## elementary step COOH* → CO2* + H* on CO-covered Ru(10-15) with 8.9 preadsorbed CO per nm², surface cell area 1.35 nm²
r2SCAN+rVV10//rev-vdW-DF2 results
remark: the same calculation in rev-vdW-DF2 missed its lab check on clean surfaces' barriers; the layer rearranges into a higher form than its reference, and a lower one may exist; the search may have missed a lower arrangement of the layer
activation barrier from the adsorbed reactant: 0.88 eV
reverse activation barrier from the separately adsorbed products: 1.11 eV
energy of the transition state less that on the clean surface, both relative to the gas: 0.62 eV

## elementary step Al(CH3)3I* → Al(CH3)2I* + CH3* over Al/Cu-terminated η2-CuAl(001) with lattice axes ordered b < c < a
RPBE//rev-vdW-DF2 results
activation barrier from the adsorbed reactant: 0.29 eV

## TaO(OH)2–OTaO(OH)2 + H2O (aqueous Ta–O cleavage, Ta2O5 cluster model), hydrolysis in pure H₂O, 3 explicit waters in addition to the reactants
r2SCAN-D4/SMD//B3LYP-D4 results
remark: this method missed its lab check; includes the metal's uptake of water; the metal may hold too few waters; forms with a further bridge, which can be much lower, were left out
Gibbs energy of the reactant complex relative to the separated reactants (25 °C): -94.5 kJ/mol
Gibbs energy of the transition state relative to the separated reactants (Ta-O breaks and H transfer, 25 °C): -39.9 kJ/mol

## amorphous Ta2O5 with 4.7 OH per nm², surface O atom (bonded to H and Ta, and to Ti of the adsorbate; donating an H bond to O; 1.2 Å below the adsorbate-free surface's top heavy atom) beside the adsorbed product of the step O-H* + TiCl4 → O-TiCl3* + HCl, coverage 0.79 per nm²
r2SCAN on r2SCAN+rVV10 geometries results
remark: one small patch, and a learned potential made the glass; the surface is metastable, as it has a lower form; the product may have lower forms
Bader charge of O (ground state): -1.29 e
Bader charge of O (with the core hole, counting its charge): -0.83 e

## alpha-quartz SiO2 (space group P3221), Ge on Si's site next to S on O's site, charge +1, spin 1/2, about C1 symmetry, nucleus: O with 2 Si at 1.62 Å, 2.88 Å from the atom with the most spin
r2SCAN on HSE06 geometries results
remark: in a test radical the isotropic part was over 25% off the all-electron value
isotropic ¹⁷O hyperfine coupling a: -13.9 MHz
axial ¹⁷O hyperfine coupling b (A∥ = a + 2b): -6.08 MHz

## HfO2 (space group Pca21), Y on Hf's site next to interstitial H, charge -1, spin 1/2, about C1 symmetry, nucleus: Y with 7 O at 2.19 to 2.36 Å and 1 H at 2.39 Å, part of the defect, 2.39 Å from the atom with the most spin
HSE06 results
remark: this charge is never the stable one; the electron may be partly the host's own; the isotropic part lacks core polarization
principal ⁸⁹Y hyperfine value (smallest in size): 4.83 MHz
principal ⁸⁹Y hyperfine value (middle in size): 4.94 MHz
principal ⁸⁹Y hyperfine value (largest in size): 5.16 MHz

## second transition state in the aqueous cleavage of the Si-N bond of Si(OH)3-N(SiH3)2 (a cluster model of silicon nitride) by acetic acid, 3 further explicit waters, etchant at 1 mol/L, associative path; at this point: Si-N breaks
ωB97M-V/SMD//B3LYP-D4 results
Si-N Wiberg bond order (bond to the leaving group): 0.19
intrinsic atomic orbital charge on the central Si: 1.89 e
intrinsic atomic orbital charge on the leaving N: -1.14 e

## prereaction complex for gas-phase formation of Ta(NH2)3F2 and HF from Ta(NH2)2F3 and NH3 by protonolysis, singlet state
ωB97X-D3(BJ) results
Ta-F distance (bond that the reaction breaks): 1.93 Å
Ta-F Mayer bond order (bond that the reaction breaks): 0.90
H-N distance (bond that the reaction breaks): 1.02 Å
H-N Mayer bond order (bond that the reaction breaks): 0.96
Ta-N distance (bond that the reaction forms): 2.37 Å
Ta-N Mayer bond order (bond that the reaction forms): 0.38